First-principles data

| Compound | Symmetry | System | Method | a [Å] | c-axis lattice parameter [Å] | Mean distance between the dopant and the closest atom [Å] | Relative change in volume per atom [%] |
|---|---|---|---|---|---|---|---|
| As₄Ca₃P₂Sr₃ | P-62m, hexagonal | Ge atom occupying a P lattice site, site fraction 1/6 | r2SCAN meta-GGA | 7.993 | 6.096 | 2.456 | 0.818 |